Nb3V2C2N3 (P3m1), Zr substituting for Nb (site 1 of 3), 1 in 12; r2SCAN+SOC; near-Fermi-level density of states (DOS, window half-width ≈ 0.4 eV): 0.523 states/eV per atom
LaCu3O4 (Pm-3n), Fe substituting for Cu, 1 in 12; PBEsol (remark: doubtful); substitution energy: -0.8 eV
Cu₂CoPt (#119); r2SCAN; net magnetic moment μ: 0.6 Bohr magnetons per atom
In2Sb2Se3Te3 (P1), sheet, 1 layer; rVV10; mean NN distance: 2.890 Å; distance between the outermost atomic planes: 7.204 Å; cell parameter a: 4.168 Å; b-axis lattice constant: 7.268 Å
AmRbCO₅ (#194); r2SCAN (remark: doubtful); near-Fermi-level density of states (DOS, window half-width ≈ 0.4 eV): 0.372 states/eV per atom; spin polarization around the Fermi energy: 100 %
Np₃ThO₄Se₄ (#107); r2SCAN (remark: doubtful: it includes the strain energy of another functional's geometry); ΔEf: -2.8 eV per atom
Ca3FeN3 (Cmcm), (001) surface, 9.9 Å film; PBEsol; near-Fermi-level density of states (DOS, window half-width ≈ 0.2 eV): 0.383 states/eV per atom; spin polarization around the Fermi energy: 11.61 %; maximum local spin moment: 1.584 μ_B
TiScO (#129); PBEsol; incompressibility: 158 GPa
Ir₄NbMg₃ (#123); MS1; near-Fermi-level density of states (DOS, window half-width ≈ 0.4 eV): 0.265 states/eV per atom
NiPtFe₂ (#139), (100) slab, 5.5 Å slab; r2SCAN+rVV10; calculated E_gap: 0.0 eV
Pt₅YMg₄ (#123), (101) slab, 9.8 Å slab; mBEEF; electron work function: 4.0 eV
Al₃B₂N₅ (#160); PBE0; calculated largest gap near EF: 5.048 eV; calculated gap between the highest occupied and lowest unoccupied levels: 5.048 eV